Simulation summary

## non-crystalline In–Ga–Zn oxide with [In]:[Ga]:[Zn] = 1:3:2, O atom (bonded to 3 Ga; 2.86 Å from the defect) at an O vacancy with one H 2.2 Å away (charge -1; as H on metal; the missing O was bonded to 3 Ga; the metals nearest to the vacant site are Ga at 1.6 Å, Ga at 1.6 Å, Ga at 2.5 Å, Ga at 3.2 Å and Ga at 3.3 Å)
HSE06 on r²SCAN geometries results
remark: such values missed their lab check; a learned potential made the glass; metals trap two of the electrons, and in HSE06 such forms are almost never as stable as charge +1
¹⁷O NMR quadrupolar coupling parameter C_Q: 6.89 MHz

## H2O2* → 2 OH* on PF3-precovered Rh(111) (3.0 PF3/nm²), surface cell area 1.01 nm²
optB88-vdW//rev-vdW-DF2 results
remark: the same calculation in rev-vdW-DF2 missed its lab check on clean surfaces' barriers; any barrier to entering the layer is left out
energy of the activated complex relative to the reactant in the gas phase: -0.63 eV

## amorphous SiO2 bearing 2.1 trimethylsiloxy (OSiMe3) groups and 2.1 OH per nm², O atom (in O2; bonded to O, and to Si of the surface) of reacted O2 (turned into CH3O2 (with CH3 from the slab, on Si)), adsorbate coverage of 0.69 per nm²
r²SCAN+rVV10 results
remark: one small patch, and a learned potential made the glass; the surface is metastable, as it has a lower form; other products may be lower
length of the O–O bond: 1.48 angstrom
O(adsorbate)-Si(surface) bond distance: 1.68 angstrom
z − z(top heavy atom of the adsorbate-free surface): -0.6 angstrom

## SiO2 layer on Si(001) (model no. 3), Si dangling bond (backed by three Si, a centre of the Pb family) with added O near the interface, 0.9 Å deep in Si, measured from interface 1
DFT-r2SCAN results
remark: one site in one model; a lower structure may be missing; the passivant also bonds to other atoms; includes a wider rearrangement of the stack; its rebonding leaves an atom further out short of a bond; the same calculation in HSE06 missed its lab check
+1/0 trap level above the silicon valence band edge: 0.01 eV